Computed values

Task: estimate the PET-OMAD-S (machine-learned potential) result for InAl2As3 in Cm.
Answer: cell volume per atom 24.5 Å³/atom